Simulation summary

| compound | space group | method | heat of formation [eV atom⁻¹] |
|---|---|---|---|
| La3Al | Pm-3m | r2SCAN+rVV10 | -0.2 |
| CaCdSi | P63/mmc | GGA-PBEsol | -0.4 |